Computed values

[SevenNet-0 (machine-learned potential)] Nb2MoSe2Te4 (space group P3m1), S substituting for Se (site 1 of 2), 1 in 8 (remark: doubtful: it includes the strain energy of another functional's geometry): ΔE_sub = -0.1 eV
[DFT-r2SCAN] Zr6Pb2O (space group P4/mnc), neutral Pb vacancy, 36-atom cell, from the pure elements: defect formation enthalpy ΔHf = 3.5 eV